Computed values

crystal  method  remark  result
fcc Cu(110)/rhombohedral CaUO4(10-11) contact  r2SCAN+rVV10 with HSE06 band edges  this method failed a lab check: a barrier's change between two metals on one substrate  electron barrier height 0.593 eV; hole barrier height 2.99 eV
In on Ga2AsSb(001)  r2SCAN with HSE06 band edges  this method failed a lab check: a barrier's change between two contacts on one III–V crystal; this method failed a lab check: a barrier's change between two nitrides or other such compounds on Si or Ge  electron barrier height 0.274 eV; hole barrier height 0.138 eV
delafossite PtCoO2(0001)/orthorhombic LaInO3(110) contact, coincidence cell 2  r2SCAN+rVV10 with HSE06 band edges  this method failed a lab check: a barrier's change between two metals on one substrate  electron barrier height 2.79 eV; hole barrier height 1.56 eV
1L-InSe/Ta(111)  r2SCAN+rVV10 with HSE06 band edges  the sheet didn't stay whole; this method failed a lab check: a barrier's change between two contacts, against spectra  electron barrier height 1.10 eV; hole barrier height 1.31 eV
Ni(111) on an antifluorite-structured Na2O(110) substrate  r2SCAN+rVV10 with HSE06 band edges  -  electron barrier height 0.949 eV
1L-WSi2N4/ZrC(100)  r2SCAN+rVV10 with HSE06 band edges  this method failed a lab check: a barrier's change between two contacts, against spectra  electron barrier height 0.733 eV; hole barrier height 1.96 eV
P-3m1 Ni2In3(0001) on R-3m Al4C3(0001)  r2SCAN+rVV10 with HSE06 band edges  this method failed a lab check: a barrier's change between two metals on one substrate  electron barrier height 0.772 eV; hole barrier height 1.37 eV
WC on GaAs(110)  r2SCAN with HSE06 band edges  this method failed a lab check: a barrier's change between two contacts on one III–V crystal; this method failed a lab check: a barrier's change between two nitrides or other such compounds on Si or Ge  electron barrier height 0.564 eV; hole barrier height 0.662 eV
hexagonal ZrNi3(10-10)/hexagonal GaN(10-10) contact  r2SCAN+rVV10 with HSE06 band edges  this method failed a lab check: a barrier's change between two metals on one substrate  electron barrier height 1.76 eV; hole barrier height 1.44 eV
antiperovskite Ti3AlC(100)/tetragonal BiOCl(001) contact  r2SCAN+rVV10 with HSE06 band edges  this method failed a lab check: a barrier's change between two metals on one substrate  electron barrier height -0.495 eV; hole barrier height 3.86 eV
hexagonal Nb3Te4(10-10)/SiO2(001) [P41212] contact  r2SCAN+rVV10 with HSE06 band edges  this method failed a lab check: a barrier's change between two metals on one substrate  electron barrier height 2.95 eV; hole barrier height 4.60 eV
cubic MgPd(100)/trigonal CaMg2Bi2(0001) contact  r2SCAN+rVV10 with HSE06 band edges  this method failed a lab check: a barrier's change between two metals on one substrate  electron barrier height 0.687 eV
cubic LaMg(100)/monoclinic Ba2ZnO3(001) contact  r2SCAN+rVV10 with HSE06 band edges  this method failed a lab check: a barrier's change between two metals on one substrate  electron barrier height 0.273 eV; hole barrier height 4.20 eV
η′-Cu6Sn5(100)/cubic SrCl2(110) contact  r2SCAN+rVV10 with HSE06 band edges  this method failed a lab check: a barrier's change between two metals on one substrate  electron barrier height 2.83 eV; hole barrier height 3.82 eV
tetragonal CuAl2(101)/trirutile Bi2MgO6(100) contact  r2SCAN+rVV10 with HSE06 band edges  this method failed a lab check: a barrier's change between two metals on one substrate  electron barrier height -1.07 eV; hole barrier height 2.14 eV
orthorhombic Cu2GeTe3(010)/rhombohedral Ga7Te10(01-12) contact  r2SCAN+rVV10 with HSE06 band edges  this method failed a lab check: a barrier's change between two metals on one substrate  electron barrier height 1.07 eV; hole barrier height 0.420 eV